A surface Al atom (bonded to F and 3 N; 1.7 Å below the adsorbate-free surface's top heavy atom) beside intact adsorbed AlMe2Cl on AlN(0001) with 3/4 ML of F (1 ML = one per top-layer Al atom) (θ = 1.00 nm⁻²) was studied in PBEsol ΔSCF on r²SCAN+rVV10 geometries (remark: its lab check passed, but had no case like this; the slab has an unscreened polarization field; the slab's own field lowers the top's lines by roughly 0.55 eV against the substrate's; its calibration, in a metal, may not carry over; at best metastable, as a reacted form is lower; a bond of the surface opens), where its Al 2p3/2 binding energy (referenced to the vacuum level of the adsorbate-free surface, calibrated to one measured line) equals 79.64 eV.
A surface Al atom (bonded to 8 Al, and to C of the adsorbate; 0.1 Å above the adsorbate-free surface's top heavy atom; one of 2 alike) beside reacted W(CO)6 (split into C6O5W (on Al) and O (on Al)) on bare Al(111) (coverage 0.91 per nm²) was studied in RPBE ΔSCF on r²SCAN+rVV10 geometries (remark: its lab check passed, but had no case like this; other products may be lower), where its binding energy of the Al 2p3/2 photoemission line (zero at the Fermi level, calibrated using one measured line) equals 72.49 eV and its Al 2p3/2 relative binding energy (substrate line set to zero) equals -0.15 eV.
A surface Al atom (bonded to 3 O and H; 0.3 Å above the adsorbate-free surface's top heavy atom) beside intact adsorbed BH3 on bare α-Al2O3(0001) (coverage 0.73 per nm²) was studied in HSE06 ΔSCF on r²SCAN+rVV10 geometries (remark: its lab check passed, but had no case like this; its calibration, in a metal, may not carry over), where its Al 2p3/2 binding energy (referenced to the vacuum level of the adsorbate-free surface, calibrated to one measured line) equals 78.90 eV.
An Al atom (bonded to 3 C, and to 2 Ge of the surface) of intact adsorbed AlMe3 on pristine p(2×2)-reconstructed Ge(100) with buckled dimers (θ = 0.78 nm⁻²) was studied in r²SCAN ΔSCF on r²SCAN+rVV10 geometries (remark: its lab check passed, but had no case like this; its calibration, in a metal, may not carry over; at best metastable, as a reacted form is lower), where its Al 2p3/2 binding energy (referenced to the vacuum level of the adsorbate-free surface, calibrated to one measured line) equals 78.40 eV.